First-principles data

DFT-r2SCAN predicts that K4Pm3AcO8 [R-3m] has a ΔHf of -2.84 eV/atom.
DFT-r2SCAN gives Ti3Rh3Ga2 [R3m] a ΔHf of -0.81 eV/atom.
DFT-r2SCAN predicts that BaZn2GaGe [I4mm] has a ΔHf of -0.43 eV/atom.
DFT-r2SCAN gives Li2YMnSe4 [P2/m] a ΔHf of -1.44 eV/atom.
DFT-r2SCAN gives Zr6IrAs2 [P-62m] a ΔHf of -0.94 eV/atom.
DFT-r2SCAN gives VNiSb2 [Pnma] a ΔHf of -0.11 eV/atom.
DFT-r2SCAN gives Th2AmO6 [P-3m1] a ΔHf of -3.80 eV/atom.
DFT-r2SCAN predicts that Rb2Mo9S11 [R-3c] has a ΔHf of -0.92 eV/atom.